[PBEsol+D3(BJ)] Na4HgP2 (space group R-3m), +1.5% uniaxial strain along [0001]: directionally averaged hole effective mass (harmonic mean) = 0.733 mₑ
[r2SCAN meta-GGA] tetragonal Ag1 La5 Se8 (space group #82): directionally averaged hole effective mass (harmonic mean) = 1.203 mₑ
[HSE06+D3] C22H24S2 (space group P-1), at 1 GPa (remark: doubtful): directionally averaged hole effective mass (harmonic mean) = 2.754 mₑ
[DFT (PBEsol)] trigonal Li1 Sc1 Se2 (space group #156): directionally averaged hole effective mass (harmonic mean) = 0.368 mₑ, C11 = 93.53 GPa, C12 = 27.73 GPa, C13 = 23.68 GPa, C33 = 76.55 GPa